Q: What does r2SCAN give for the Ca_Y defect in YAgCu [I4mm] (sublattice concentration 1/9)?
A: The unit-cell parameter a is 3.576 Å, the cell parameter along the c axis is 9.123 Å, the average distance from the impurity site to the 10 nearest atoms is 3.009 Å and the relative change in volume per atom is 0.231 %.

Task: estimate the r2SCAN result for CsNaMg2Sb2 [P4mm].
Answer: unit-cell parameter a 4.745 Å and cell parameter along the c axis 9.247 Å

Task: estimate the HSE06 result for substitutional vanadium on the Sn site in BaAu2SnS4 [C2221] (sublattice concentration 1/4).
Answer: unit-cell parameter a 6.556 Å, unit cell dimension b 11.23 Å, cell parameter along the c axis 11.41 Å, average distance from the impurity site to the 4 nearest atoms 2.239 Å and relative change in volume per atom -0.751 %

Task: estimate the r2SCAN result for Hf substituting for Y in perovskite YGaO3 [Pnma] (1 in 8).
Answer: unit-cell parameter a 5.574 Å, unit cell dimension b 7.585 Å, cell parameter along the c axis 5.241 Å, average distance from the impurity site to the 8 nearest atoms 2.304 Å and relative change in volume per atom 0.946 %

Task: estimate the r2SCAN+rVV10 result for VCl2I [Cmcm].
Answer: unit-cell parameter a 10.77 Å, unit cell dimension b 6.919 Å, cell parameter along the c axis 6.063 Å, density 3.659 g cm⁻³, mean NN distance 2.464 Å and average bond length from V to its 4 closest atoms 2.369 Å

Task: estimate the r2SCAN result for Sr substituting for Ca (4-fold site) in Ca5Sn3H [Fmmm] (1 in 20).
Answer: unit-cell parameter a 11.62 Å, unit cell dimension b 11.62 Å, cell parameter along the c axis 14.90 Å, average distance from the impurity site to the 4 nearest atoms 3.308 Å and relative change in volume per atom 0.963 %

Q: What does r2SCAN give for Ir substituting for Co (next to 12 Co) in Co7Ni [Fm-3m] (3.57% Ir)?
A: The unit-cell parameter a is 7.044 Å, the average distance from the impurity site to the 12 nearest atoms is 2.540 Å and the relative change in volume per atom is 1.570 %.

Q: What does r2SCAN give for the Ge_Al defect (next to 6 Al and 6 Ti) in Ti2Al3 [P4/m] (sublattice concentration 1/24)?
A: The unit-cell parameter a is 6.286 Å, the cell parameter along the c axis is 4.014 Å, the average distance from the impurity site to the 12 nearest atoms is 2.825 Å and the relative change in volume per atom is -0.220 %.